Computed values

Task: estimate the PBE0 result for In replacing Hf complexed with In replacing Hf in monoclinic hafnia.
Answer: ε(2-/0) − Ev 1.68 eV

Task: estimate the r2SCAN result for the (001) surface of BaAg2GaSn (Imm2) (ending in Ba over Ga and, on the other side, ending in Ag over Sn).
Answer: γ_avg 0.78 J/m² and half the trace of the mean surface stress tensor (tensile positive) 0.3 N/m